Calculated properties

crystal & symmetry & system & method & remark & result \\
\hline
Ba$_2$FeNbO$_6$ & Fm-3m & - & PBEsol+SOC & not the ground state & maximum local spin moment 3.934 μB; maximum on-site orbital magnetic moment (absolute value) 0.025 μB \\
CmCl$_3$ & P6$_3$/m & (0001)-oriented surface, slab thickness = 6.2 Å & optPBE-vdW & - & maximum local spin moment 6.758 μB \\
Ag$_4$HgGe$_2$S$_7$ & Cc & bismuth replacing sulfur (site 2 of 7), 1 out of 14 & DFT (r2SCAN) & - & maximum local spin moment 0.280 μB \\
K2VCl3F & Immm & (010) surface, 7.3 Å film & HSE12s & not the ground state & maximum local spin moment 2.453 μB \\